[PBEsol] PdAg2Cd in I4/mmm: intrinsic resistivity at 300 K = 2.8 μΩ-cm